When Hf2 Ni4 Sb4 Zr1 (space group I-42m) is calculated with r²SCAN+rVV10, the E_f is -0.7 eV atom⁻¹.
We ran WC on Al1 C1 Nb2 (space group R-3m) and found that its E_f is -0.5 eV atom⁻¹.
We ran r2SCAN on Ga1 La1 Ni1 Pt1 (space group R3m) and found that its E_f is -0.8 eV atom⁻¹.
We ran AM05 on C4 Nb1 Ta5 (space group P4/m) and found that its E_f is -0.2 eV atom⁻¹.
We ran r2SCAN on Mg3 Mo1 P4 (space group Pmn2_1) and found that its E_f is -0.4 eV atom⁻¹.
We ran r²SCAN+rVV10 on TiW5Al2C4 (space group P3m1) and found that its E_f is -0.1 eV atom⁻¹.
When S1 Se1 Zn2 (space group I-42d) is calculated with LDA, the E_f is -0.7 eV atom⁻¹.
We ran r²SCAN+SOC on As4 Ca3 Ga2 (space group C2/c) and found that its E_f is -1.0 eV atom⁻¹.